## NbVO5 (space group P21/m), (010) surface, 5.5 Å film
PBEsol+U results
remark: doubtful: it includes the strain energy of another functional's geometry
surface energy: 0.7 J/m2